Computed values

HCOOH(a) → HCOO(a) + H(a) on Ru(101̄5) precovered with 0.6 p-cymene/nm², 1.69 nm² cell, cymene: p-cymene
functional: harmonic transition-state theory on r²SCAN+rVV10//rev-vdW-DF2
remark: the same calculation in rev-vdW-DF2 missed its lab check on clean surfaces' barriers; an adsorbed state may be short-lived; the search may have missed a lower arrangement of the layer
log10(k1/s⁻¹), forward step, T = 200 °C: 8.7
log10(k1/s⁻¹), forward step, T = 300 °C: 9.5
log10(k1/s⁻¹), forward step, T = 400 °C: 10.1

MoO₂Br₂* + SiCl₃* → MoO₂Br* + SiBrCl₃* on Mo₅Si₃(110) (Si termination)
functional: harmonic transition-state theory on optB88-vdW//rev-vdW-DF2
remark: the same calculation in rev-vdW-DF2 missed its lab check on barriers; only an estimate, as no saddle converged
log₁₀(k1/s⁻¹), forward step, per site with θ = 1 for each adsorbed reactant, T = 200 °C: -0.7
log₁₀(k1/s⁻¹), forward step, per site with θ = 1 for each adsorbed reactant, T = 300 °C: 1.8
log₁₀(k1/s⁻¹), forward step, per site with θ = 1 for each adsorbed reactant, T = 400 °C: 3.6
log10 of the reverse reaction rate per site in s⁻¹ at unit coverages and 300 °C: 9.0